When a nanosheet of Sn4Mg3CdO8 is calculated with DFT (PBEsol) (remark: doubtful: the cell and its end members may not have kept one structure), the energy of mixing from SnCdO2 and SnMgO2 as such sheets is 3.473 meV/atom.